DFT results

r2SCAN+rVV10 run on orthorhombic SnO (stannous oxide) (Pmc2_1) finished: lowest optical phonon frequency at Γ = 49 cm^-1, max. Gamma-point phonon frequency (incl. LO/TO splitting) = 625 cm^-1
r2SCAN meta-GGA run on orthorhombic LuSBr (Pmmn) finished: theoretical density = 5.41 g/cc, E_compound − E_competing phases = -18 meV per atom, cohesive energy per atom = 5.11 eV atom⁻¹ [measured: density = 5.67 g/cm³ (FeOCl type, X-ray density)]
r2SCAN meta-GGA run on YPt2 (Cmcm) finished: minimum plasma energy ħω_p over all directions = 3.93 eV, max. eigenvalue of the ω_p tensor = 5.72 eV, root-mean-square band velocity at E_F = 6.90 10⁵ m/s, resistivity–mean free path product = 14.4 10⁻¹⁶ Ω m², ρλ figure of merit along the optimum axis = 11.8 10⁻¹⁶ Ω m², worst-axis ρλ product = 20.5 10⁻¹⁶ Ω m²
r2SCAN meta-GGA run on monoclinic Ba3HfSb2O9 (Cm), spin polarization neglected finished: V/N = 15.1 Å^3/atom